At the PBE level, a two-dimensional (2D) nanosheet of SnGeRhVTe6 shows an average nearest-neighbor distance of 2.679 Å, a thickness between the outermost atoms of 3.422 Å, a lattice constant a of 6.971 Å, an avg. distance from Ge to its 4 NNs of 2.637 Å and an avg. distance from Sn to its 4 NNs of 2.774 Å.
At the PBEsol level, the (100) surface of Ag2CuSn (P21/m) (14.6 Å film) shows an average nearest-neighbor distance of 2.719 Å, a slab thickness d between the centres of the outermost atoms of 12.93 Å and a shortest interatomic distance d_min of 2.646 Å.
According to PBEsol, the (010) face of RhIrO4 (Cmmm, #65) (12.7 Å film) has an average nearest-neighbor distance of 1.947 Å, a slab thickness d between the centres of the outermost atoms of 12.02 Å and a shortest interatomic distance d_min of 1.933 Å.
According to PBEsol, the (010) face of ordered In0.5Ga0.5N (Cm, #8) (6.7 Å film) has an average nearest-neighbor distance of 1.945 Å, a slab thickness d between the centres of the outermost atoms of 5.400 Å and a shortest interatomic distance d_min of 1.847 Å.
At the PBE level, the (11-20) surface of akimotoite (MgSiO3) (R-3) (7.2 Å film) shows an average nearest-neighbor distance of 1.777 Å, a slab thickness d between the centres of the outermost atoms of 6.767 Å and a shortest interatomic distance d_min of 1.622 Å.
According to PBEsol, the (100) face of Ru3RhCo2Al6 (P2/m, #10) (12.4 Å film) has an average nearest-neighbor distance of 2.502 Å, a slab thickness d between the centres of the outermost atoms of 10.50 Å and a shortest interatomic distance d_min of 2.442 Å.
According to PBEsol, the (11-20) face of MgMnMo2N4 (P-3m1, #164) (7.1 Å film) has an average nearest-neighbor distance of 2.018 Å, a slab thickness d between the centres of the outermost atoms of 5.786 Å and a shortest interatomic distance d_min of 1.921 Å.
At the PBEsol level, a (010) thin film of iron ditelluride (FeTe2) (about 9 Å thick, with Se for the outermost Te) shows an average nearest-neighbor distance of 2.433 Å, a thickness between the outermost atoms of 7.698 Å and a substituent–host NN distance in the slab of 2.342 Å.
According to r2SCAN, the (11-20) surface of KBiS2 (R-3m) (10.2 Å film) has an average nearest-neighbor distance of 2.812 Å, a slab thickness d between the centres of the outermost atoms of 8.720 Å and a shortest interatomic distance d_min of 2.615 Å.
According to r2SCAN+D3(BJ), a two-dimensional (2D) nanosheet of TlGaSeTe (R3m, #160) (3 layers) has an average nearest-neighbor distance of 2.658 Å, a thickness between the outermost atoms of 22.03 Å and an average interlayer spacing of 8.412 Å.
According to PBEsol, the (001) face of cubic scandium nitride (11.2 Å film) has an average nearest-neighbor distance of 2.184 Å, a slab thickness d between the centres of the outermost atoms of 8.828 Å and a shortest interatomic distance d_min of 2.162 Å.
At the PBEsol level, a (110) film of InAs (about 13 Å thick, with P for the outermost As) shows an average nearest-neighbor distance of 2.583 Å, a thickness between the outermost atoms of 11.04 Å and a substituent–host NN distance in the slab of 2.541 Å.
According to PBEsol, the (010) face of CoFe (Cmmm, #65) (8.0 Å film) has an average nearest-neighbor distance of 2.376 Å, a slab thickness d between the centres of the outermost atoms of 6.081 Å and a shortest interatomic distance d_min of 2.340 Å.
According to PBE+D3(BJ), a sheet of YBiSSe2 (R3m) (2 layers) has an average nearest-neighbor distance of 2.785 Å, a thickness between the outermost atoms of 16.05 Å and an average interlayer spacing of 9.451 Å.
At the PBE level, the (001) face of cuprostibite (dicopper antimonide) (12.3 Å film) shows an average nearest-neighbor distance of 2.612 Å, a slab thickness d between the centres of the outermost atoms of 10.07 Å and a shortest interatomic distance d_min of 2.528 Å.
According to PBE, the (100) face of WRuN (P4/nmm, #129) (7.1 Å film) has an average nearest-neighbor distance of 2.202 Å, a slab thickness d between the centres of the outermost atoms of 5.726 Å and a shortest interatomic distance d_min of 2.023 Å.
At the PBEsol level, the (110) face of tetragonal molybdenum monoboride (6.6 Å film) shows an average nearest-neighbor distance of 1.997 Å, a slab thickness d between the centres of the outermost atoms of 5.347 Å and a shortest interatomic distance d_min of 1.761 Å.
At the PBE level, the (010) face of W4Ag (Fmmm, #69) (8.9 Å film) shows an average nearest-neighbor distance of 2.675 Å, a slab thickness d between the centres of the outermost atoms of 7.184 Å and a shortest interatomic distance d_min of 2.559 Å.
At the PBEsol level, the (11-20) face of LiGaGe (P6_3mc, #186) (6.3 Å film) shows an average nearest-neighbor distance of 2.602 Å, a slab thickness d between the centres of the outermost atoms of 4.692 Å and a shortest interatomic distance d_min of 2.518 Å.
According to PBE, the (110) face of MgLiBi (F-43m, #216) (7.0 Å film) (remark: doubtful: the cells may differ in a second way, such as a distortion that only some of them made, so their differences needn't come from the stated change) has an average nearest-neighbor distance of 2.772 Å, a slab thickness d between the centres of the outermost atoms of 6.531 Å and a shortest interatomic distance d_min of 2.701 Å.
According to PBE, the (11-20) face of FeTaN2 (P-6m2, #187) (7.4 Å film) has an average nearest-neighbor distance of 2.037 Å, a slab thickness d between the centres of the outermost atoms of 5.837 Å and a shortest interatomic distance d_min of 1.914 Å.
At the PBE level, the (100) face of TaWSi4 (C2/m, #12) (4.0 Å film) shows an average nearest-neighbor distance of 2.548 Å, a slab thickness d between the centres of the outermost atoms of 2.508 Å and a shortest interatomic distance d_min of 2.508 Å.
At the PBE level, the (11-20) face of WAlN2 (P3m1, #156) (7.5 Å film) shows an average nearest-neighbor distance of 1.891 Å, a slab thickness d between the centres of the outermost atoms of 6.175 Å and a shortest interatomic distance d_min of 1.823 Å.
According to LDA, a (001) thin film of yttrium nitride (YN) (about 12 Å thick, with Lu for the outermost Y) has an average nearest-neighbor distance of 2.296 Å, a thickness between the outermost atoms of 9.379 Å and a substituent–host NN distance in the slab of 2.253 Å.